Calculated properties

One Ar atom in OSG (SiCOH) with two methyl groups per three Si atoms (modeled as Si$_{27}$C$_{18}$O$_{45}$H$_{54}$) (at one cell's bottleneck, centred 1.14 Å from the nearest atom of the undisturbed glass, closest contact Ar to H 2.66 Å) was studied in transition-state theory on r2SCAN+rVV10 (remark: not checked against measurements; the glass is a bond-switching model; uncertain by an order of magnitude or more; a real film may be far more permeable), where its cell-specific log10 permeability (mol/(m s Pa), dilute gas, T = 25 °C) equals -24.7, its cell-specific log10 permeability (mol/(m s Pa), dilute gas, T = 200 °C) equals -20.7 and its cell-specific log10 permeability (mol/(m s Pa), dilute gas, T = 400 °C) equals -18.6. Within transition-state theory on r2SCAN+rVV10, one CO2 molecule in amorphous Si-O-C network in which 9% of the atoms are C and none are H (model stoichiometry Si$_{42}$C$_{10}$O$_{64}$) (at one cell's bottleneck, centred 2.83 Å from the nearest atom of the undisturbed glass, closest contact C to O 2.84 Å) (remark: not checked against measurements; the glass is a bond-switching model; may hold only below about 10^3 Pa; for the intact gas, which may also react with the glass; one of the path's saddles is unconfirmed, so the barrier may be too low; uncertain by an order of magnitude or more; a real film may be far more permeable) is found to have a cell-specific log10 permeability (mol/(m s Pa), dilute gas, T = 25 °C) of -10.6.